Computed values

At the r2SCAN+rVV10 with HSE06 band edges level, TiAl(101) on a Bi₂MgO₆(100) substrate, lattice match 2 (remark: this method failed a lab check: a barrier's change between two metals on one substrate) shows an electron barrier of -0.713 eV and a hole barrier of 1.78 eV.
According to r2SCAN+rVV10 with HSE06 band edges, AuSn(0001) on an AlGaN₂(100) [wurtzite (11-20)] substrate (remark: this method failed a lab check: a barrier's change between two metals on one substrate) has an electron barrier of 1.79 eV and a hole barrier of 2.60 eV.
In experiments on Ir on Si, the Schottky barrier for electrons is 0.93 eV (n-type Si, contact is silicide formed by reaction of the metal) and the Schottky barrier for holes is 0.25 eV ((001) face, laterally homogeneous, image-force corrected, I/V). According to r2SCAN with HSE06 band edges, Ir on top of Si(001) (remark: this method failed a lab check: a barrier's change between two nitrides or other such compounds on Si or Ge) has an electron barrier of 0.618 eV and a hole barrier of 0.501 eV.
According to r2SCAN+rVV10 with HSE06 band edges, Al(110) on a CuBr(110) substrate (remark: this method failed a lab check: a barrier's change between two metals on one substrate) has an electron barrier of 1.06 eV and a hole barrier of 1.13 eV.
At the r2SCAN+rVV10 with HSE06 band edges level, P6/mmm LaGa2(10-12) on C2/c SrAl4O7(001) (remark: this method failed a lab check: a barrier's change between two metals on one substrate) shows an electron barrier of 0.872 eV and a hole barrier of 4.72 eV.
According to r2SCAN+rVV10 with HSE06 band edges, Al(110) on a NdPdBi(110) substrate (remark: this method failed a lab check: a barrier's change between two metals on one substrate; 4f levels left out) has an electron barrier of 0.316 eV and a hole barrier of -0.103 eV.
According to r2SCAN+rVV10 with HSE06 band edges, MoB(001) on a SiGe(110) substrate, lattice match 2 (remark: this method failed a lab check: a barrier's change between two metals on one substrate) has an electron barrier of 0.606 eV and a hole barrier of 0.402 eV.
At the r2SCAN+rVV10 with HSE06 band edges level, YNi₂(111) on a hexagonal MoS₂(0001) substrate (remark: this method failed a lab check: a barrier's change between two metals on one substrate) shows an electron barrier of 0.566 eV and a hole barrier of 0.880 eV.
According to r2SCAN+rVV10 with HSE06 band edges, Ru(101̄0) on a LaNbO₄(110) substrate (remark: this method failed a lab check: a barrier's change between two metals on one substrate) has an electron barrier of 2.05 eV and a hole barrier of 3.21 eV.
According to r2SCAN+rVV10 with HSE06 band edges, Pd₄Se(100) on a ZnAl₂Se₄(100) substrate (remark: this method failed a lab check: a barrier's change between two metals on one substrate) has an electron barrier of 1.65 eV and a hole barrier of 1.58 eV.
At the r2SCAN+rVV10 with HSE06 band edges level, Nb(100) on a Zr₃GeO₈(001) substrate (remark: this method failed a lab check: a barrier's change between two metals on one substrate) shows an electron barrier of 1.38 eV and a hole barrier of 4.34 eV.
At the r2SCAN+rVV10 with HSE06 band edges level, a Bi(0001) contact to ML phosphorene (remark: this method failed a lab check: a barrier's change between two contacts, against spectra) shows an electron barrier of 0.501 eV and a hole barrier of 1.02 eV.